First-principles data

We ran HISS on an O-vacancy defect near the Hf₀.₅Zr₀.₅O₂(100) (orthorhombic)/Al₂O₃ (amorphous) interface (layer: amorphous Al₂O₃, distance from interface 1: 2.3 Å, bonded atoms: 3 Al) (remark: one site in one model; shallow levels aren't counted; a lower structure may be missing) and found that its favoured charge state with the Fermi level at the valence band edge of orthorhombic Hf₀.₅Zr₀.₅O₂ is 2 e and its favoured charge state with the Fermi level at the conduction band edge of orthorhombic Hf₀.₅Zr₀.₅O₂ is 0.00 e.